DFT results

We ran RPBE ΔSCF on r2SCAN+rVV10 geometries on a surface Ir atom (bonded to 9 Ir, and to O of the adsorbate; 1.2 Å below the adsorbate-free surface's top heavy atom) beside reacted AlMe2(OiPr) (split into C4H10AlO (on Ir and O) and CH3 (on O)) on Ir(111), with a quarter layer of O in fcc hollows (2×2) (coverage 0.98 per nm²) (remark: its lab check passed, but had no case like this; other products may be lower) and found that its Ir 4f7/2 binding energy (referenced to the Fermi level, calibrated to one measured line) is 60.77 eV and its XPS chemical shift of Ir 4f7/2 from the substrate component is -0.04 eV.